crystal & case & theory & remark & ⁷¹Ga QCC (C_Q) [MHz] \\
\hline
amorphous InGaZnO4 with a low mass density of 5.24 g cm⁻³ & Ga atom (bonded to 4 O at 1.83 to 1.86 Å), defect-free, melt-quenched sample 7 & r²SCAN with semicore states & such values missed their lab check; a learned potential made the glass & 14.4 \\